First-principles data

compound  space group  system  experimental value  functional  remark  result
Fe4Co  P-3m1  (0001) slab, 19.2 Å film  -  HSE12  -  work function φ 3.7 eV
BaGaAlTe4  P4/nbm  (100) slab, 12.6 Å film  -  PBEsol  -  ionization potential 5.3 eV
TaV5W6  Immm  -  -  r²SCAN+SOC  doubtful: it includes the strain energy of another functional's geometry  ΔHf 0.0 eV/atom
orthorhombic copper cadmium germanium selenide  -  (010) slab, 13.7 Å film  bulk Cu2CdGeSe4 (wurtz-stannite, Pmn21): band gap 1.2 eV (300 K, direct)  r2SCAN  -  computed lowest direct band-gap energy E_dir 0.271 eV
Ca3Sn  P63/m  (10-10) surface, 12.4 Å film  -  r2SCAN  -  work function φ 2.6 eV
CrAl  Pnma  (010) slab, 4.1 Å film  -  r2SCAN  doubtful  work function φ 4.6 eV
SrMg3Cu8  P3m1  cadmium-for-magnesium substitution (next to 12 Cu and 4 Mg), 1 in 9  -  r²SCAN+rVV10  -  DOS within ~0.4 eV of EF 0.324 states/eV per atom
CaF2  Fm-3m  Zn substituting for Ca, 1 in 8  -  HSE06  -  ΔE_sub 5.3 eV
Mn2CoSn  F-43m  (110) slab, 8.4 Å film  -  optPBE-vdW  doubtful: the cells may be in different spin or electronic states, so their differences needn't come from the stated change  DOS within ~0.2 eV of EF 0.773 states/eV per atom; spin polarization near the Fermi level -23.51 %; maximum local spin moment 3.666 μ_B
In2BNP2  P3m1  neutral oxygen interstitial defect, 24-atom cell  -  PBEsol  -  largest displacement magnitude among host-lattice atoms 0.794 Å
SrMg2Sb2O8  P-3  -  -  optB88-vdW  -  electron band mass 0.46 mₑ
Ag2ZrCl6  R-3  (0001) surface, 11.7 Å film  -  TASK  -  computed lowest direct band-gap energy E_dir 3.385 eV
ordered Sc0.2In0.6Ga0.2N  R3m  -  -  PET-OMat-S (machine-learned potential)  -  wavenumber of the lowest-lying optical phonon at the Brillouin zone centre (negative if imaginary) 52.05 cm^-1
Mg2VO3  Immm  neutral oxygen monovacancy (site 2 of 2), 48-atom cell, from the pure elements  -  r2SCAN  -  energy of formation 6.4 eV
trirutile nickel tantalate  -  silver-for-tantalum substitution, 1 in 8  -  PBEsol  doubtful: the moment doesn't fit the electron count, so bands are partly filled on this k-mesh  total spin magnetic moment of the cell 5.708 μ_B; maximum local spin moment 1.520 μ_B
MoSTe  Pmmn  sheet, 1 layer  -  sX-LDA  -  electron affinity χ 4.1 eV
Co5Si3  Cmmm  -  -  r2SCAN  doubtful  atomic orbital magnetic moment (most magnetic element) 0.015 μ_B
Be2HgZn3S6  C2  (100) surface, 11.1 Å film  -  HSE06  -  ionization potential 6.7 eV
MnNi4Ge  C2/m  (100) slab, 3.7 Å film  -  HSE06  -  net magnetic moment μ 1.1 μB/atom
Pt2NiCuAl6  P3m1  -  -  HSE03  -  DOS within ~0.4 eV of EF 0.180 states/eV per atom
CaMg2La  Fm-3m  -  -  HSE06  -  DOS within ~0.4 eV of EF 0.691 states/eV per atom
YNiZn11  P-1  neutral Ni-on-Zn antisite (next to 10 Zn), 26-atom cell  -  optB88-vdW  -  DOS within ~0.4 eV of EF 0.414 states/eV per atom
NaHClBr  Cm  (010) slab, 8.8 Å film  -  r2SCAN  -  surface energy 0.1 J/m^2
ordered Cd0.5Zn0.5SiP2  I-4  -  -  HSE06  -  computed largest Eg near the Fermi energy 2.124 eV; computed energy gap between occupied and unoccupied states 2.124 eV